Calculated properties

r2SCAN gives a neutral In-on-Sb antisite (site 1 of 3) in In4AsSb3 (P3m1) (32-atom cell) a mean outward shift of the defect site's first shell of neighbours of 0.006 Å and a largest shift of a host atom of 0.073 Å. r2SCAN predicts that a neutral Cs vacancy in Cs2LiCrI6 (P-3m1) (30-atom cell) has a mean outward shift of the defect site's first shell of neighbours of 0.011 Å and a largest shift of a host atom of 0.045 Å.